Computed values

O4Sm2Sr in Fd-3m by Boltzmann equation in r2SCAN → share of the lattice thermal conductivity that is tunnelling between modes at 300 K by the Boltzmann equation in r2SCAN 3.48 %, ratio of the best direction's lattice thermal conductivity to the worst's at 300 K by the Boltzmann equation in r2SCAN 1.00, lattice thermal conductivity in its worst direction at 300 K by the Boltzmann equation in r2SCAN 11.67 W/(m K), mean width of the phonons, as a share of their frequency, at 300 K by the Boltzmann equation in r2SCAN 2.06 %, mean lattice thermal conductivity in r2SCAN at 300 K 11.7 W/(m K)
spinel MgSc2Te4 by Boltzmann equation in r2SCAN+rVV10 → share of the lattice thermal conductivity that is tunnelling between modes at 300 K by the Boltzmann equation in r2SCAN 4.32 %, ratio of the best direction's lattice thermal conductivity to the worst's at 300 K by the Boltzmann equation in r2SCAN 1.00, lattice thermal conductivity in its worst direction at 300 K by the Boltzmann equation in r2SCAN 3.84 W/(m K), mean width of the phonons, as a share of their frequency, at 300 K by the Boltzmann equation in r2SCAN 1.39 %, mean lattice thermal conductivity at 300 K by the Boltzmann equation in r2SCAN 3.84 W/(m K)
Ga3N4Y in Cm by Boltzmann equation in r2SCAN → share of the lattice thermal conductivity that is tunnelling between modes at 300 K by the Boltzmann equation in r2SCAN 1.00 %, ratio of the best direction's lattice thermal conductivity to the worst's at 300 K by the Boltzmann equation in r2SCAN 2.16, lattice thermal conductivity in its worst direction at 300 K by the Boltzmann equation in r2SCAN 16.33 W/(m K), mean width of the phonons, as a share of their frequency, at 300 K by the Boltzmann equation in r2SCAN 0.70 %, mean lattice thermal conductivity in r2SCAN at 300 K 24.2 W/(m K)
C2K2Pd in P-3m1 by Boltzmann equation in r2SCAN → share of the lattice thermal conductivity that is tunnelling between modes at 300 K by the Boltzmann equation in r2SCAN 3.54 %, ratio of the best direction's lattice thermal conductivity to the worst's at 300 K by the Boltzmann equation in r2SCAN 7.34, lattice thermal conductivity in its worst direction at 300 K by the Boltzmann equation in r2SCAN 2.09 W/(m K), mean width of the phonons, as a share of their frequency, at 300 K by the Boltzmann equation in r2SCAN 3.31 %, mean lattice thermal conductivity at 300 K by the Boltzmann equation in r2SCAN 6.49 W/(m K), mean lattice thermal conductivity in r2SCAN at 300 K in grains of 20 nm 3.41 W/(m K)
LaBi2O4Cl in P4/mmm by Boltzmann equation in r2SCAN+rVV10 → share of the lattice thermal conductivity that is tunnelling between modes at 300 K by the Boltzmann equation in r2SCAN 3.57 %, ratio of the lattice thermal conductivity in r2SCAN with dispersion forces at 300 K in the best direction to that in the worst 6.32, lattice thermal conductivity in r2SCAN with dispersion forces at 300 K in the worst direction 1.38 W/(m K), mean width of the phonons, as a share of their frequency, in r2SCAN with dispersion forces at 300 K 2.9 %, mean lattice thermal conductivity at 300 K by the Boltzmann equation in r2SCAN 6.28 W/(m K)
chalcopyrite AlCuTe2 by Boltzmann equation in r2SCAN → share of the lattice thermal conductivity that is tunnelling between modes at 300 K by the Boltzmann equation in r2SCAN 1.13 %, ratio of the best direction's lattice thermal conductivity to the worst's at 300 K by the Boltzmann equation in r2SCAN 1.01, lattice thermal conductivity in its worst direction at 300 K by the Boltzmann equation in r2SCAN 9.76 W/(m K), mean width of the phonons, as a share of their frequency, at 300 K by the Boltzmann equation in r2SCAN 1.07 %, mean lattice thermal conductivity in r2SCAN at 300 K 9.8 W/(m K); vs experiment: thermal conductivity = 0.032 W/(cm K) (chalcopyrite)
La3O6Sc in R-3 by Boltzmann equation in r2SCAN → share of the lattice thermal conductivity that is tunnelling between modes at 300 K by the Boltzmann equation in r2SCAN 7.83 %, ratio of the best direction's lattice thermal conductivity to the worst's at 300 K by the Boltzmann equation in r2SCAN 1.14, lattice thermal conductivity in its worst direction at 300 K by the Boltzmann equation in r2SCAN 4.90 W/(m K), mean width of the phonons, as a share of their frequency, at 300 K by the Boltzmann equation in r2SCAN 2.72 %, mean lattice thermal conductivity at 300 K by the Boltzmann equation in r2SCAN 5.35 W/(m K), mean lattice thermal conductivity in r2SCAN at 300 K in grains of 20 nm 1.99 W/(m K)
Al2Ca3P4 in C2/c by Boltzmann equation in r2SCAN+rVV10 → share of the lattice thermal conductivity that is tunnelling between modes at 300 K by the Boltzmann equation in r2SCAN 10.71 %, ratio of the best direction's lattice thermal conductivity to the worst's at 300 K by the Boltzmann equation in r2SCAN 1.40, lattice thermal conductivity in its worst direction at 300 K by the Boltzmann equation in r2SCAN 2.56 W/(m K), mean width of the phonons, as a share of their frequency, at 300 K by the Boltzmann equation in r2SCAN 1.62 %, mean lattice thermal conductivity at 300 K by the Boltzmann equation in r2SCAN 3.13 W/(m K)
ZnInAlS4 in I-4 by Boltzmann equation in r2SCAN → share of the lattice thermal conductivity that is tunnelling between modes at 300 K by the Boltzmann equation in r2SCAN 1.00 %, ratio of the best direction's lattice thermal conductivity to the worst's at 300 K by the Boltzmann equation in r2SCAN 1.15, lattice thermal conductivity in r2SCAN at 300 K in the worst direction 9.70 W/(m K), mean width of the phonons, as a share of their frequency, at 300 K by the Boltzmann equation in r2SCAN 1.30 %, mean lattice thermal conductivity at 300 K by the Boltzmann equation in r2SCAN 10.17 W/(m K)
baddeleyite-type FOSc by Boltzmann equation in r2SCAN → share of the lattice thermal conductivity that is tunnelling between modes at 300 K by the Boltzmann equation in r2SCAN 7.00 %, ratio of the best direction's lattice thermal conductivity to the worst's at 300 K by the Boltzmann equation in r2SCAN 1.45, lattice thermal conductivity in its worst direction at 300 K by the Boltzmann equation in r2SCAN 6.48 W/(m K), mean width of the phonons, as a share of their frequency, at 300 K by the Boltzmann equation in r2SCAN 1.90 %, mean lattice thermal conductivity in r2SCAN at 300 K 8.02 W/(m K)
CrMgS4Sc in Imma by Boltzmann equation in r2SCAN → share of the lattice thermal conductivity that is tunnelling between modes at 300 K by the Boltzmann equation in r2SCAN 2.01 %, mean width of the phonons, as a share of their frequency, in r2SCAN at 300 K 0.8 %
CrHgO6Te in C2/c by Boltzmann equation in r2SCAN → share of the lattice thermal conductivity that is tunnelling between modes at 300 K by the Boltzmann equation in r2SCAN 10.11 %, mean width of the phonons, as a share of their frequency, at 300 K by the Boltzmann equation in r2SCAN 3.32 %
chalcopyrite As2SiZn in I-42d by Boltzmann equation in r2SCAN+rVV10 → share of the lattice thermal conductivity that is tunnelling between modes at 300 K by the Boltzmann equation in r2SCAN 0.71 %, ratio of the best direction's lattice thermal conductivity to the worst's at 300 K by the Boltzmann equation in r2SCAN 1.11, lattice thermal conductivity in its worst direction at 300 K by the Boltzmann equation in r2SCAN 21.20 W/(m K), mean width of the phonons, as a share of their frequency, at 300 K by the Boltzmann equation in r2SCAN 0.44 %, mean lattice thermal conductivity at 300 K by the Boltzmann equation in r2SCAN 22.80 W/(m K), mean lattice thermal conductivity in r2SCAN with dispersion forces at 300 K in grains of 20 nm 3.85 W/(m K); vs experiment: thermal conductivity = 0.14 W/(cm K), or 14 W/(m K) (300 K)
HoTe4Tl in P4/nbm by Boltzmann equation in r2SCAN → share of the lattice thermal conductivity that is tunnelling between modes at 300 K by the Boltzmann equation in r2SCAN 17.12 %, ratio of the best direction's lattice thermal conductivity to the worst's at 300 K by the Boltzmann equation in r2SCAN 3.01, lattice thermal conductivity in its worst direction at 300 K by the Boltzmann equation in r2SCAN 0.26 W/(m K), mean width of the phonons, as a share of their frequency, at 300 K by the Boltzmann equation in r2SCAN 4.06 %, mean lattice thermal conductivity in r2SCAN at 300 K 0.60 W/(m K)
CdGaNO in Pca21 by Boltzmann equation in r2SCAN → share of the lattice thermal conductivity that is tunnelling between modes at 300 K by the Boltzmann equation in r2SCAN 1.17 %, ratio of the best direction's lattice thermal conductivity to the worst's at 300 K by the Boltzmann equation in r2SCAN 1.38, lattice thermal conductivity in r2SCAN at 300 K in the worst direction 12.2 W/(m K), mean width of the phonons, as a share of their frequency, at 300 K by the Boltzmann equation in r2SCAN 0.95 %, mean lattice thermal conductivity at 300 K by the Boltzmann equation in r2SCAN 14.01 W/(m K)
Ga4GeSb2Se in I-42m by Boltzmann equation in r2SCAN+rVV10 → share of the lattice thermal conductivity that is tunnelling between modes at 300 K by the Boltzmann equation in r2SCAN 1.18 %, ratio of the best direction's lattice thermal conductivity to the worst's at 300 K by the Boltzmann equation in r2SCAN 1.07, lattice thermal conductivity in its worst direction at 300 K by the Boltzmann equation in r2SCAN 9.41 W/(m K), mean width of the phonons, as a share of their frequency, at 300 K by the Boltzmann equation in r2SCAN 0.87 %, mean lattice thermal conductivity at 300 K by the Boltzmann equation in r2SCAN 9.86 W/(m K)